Simulation summary

Crystal; Symmetry; System; Method; Remark; Result
LiCNS; Pnma; (010) surface plane, 7.3 Å thick film; vdW-DF3-opt2; doubtful: the cells may differ in a second way, such as a distortion that only some of them made, so their differences needn't come from the stated change; IP 6.54 eV
ordered CdSe0.75Te0.25; Amm2; Sb substitutional on Te, 1 out of 4; r²SCAN; -; "calculated max. energy gap near E_F 0.291 eV; calculated HOMO-LUMO gap 0.000 eV"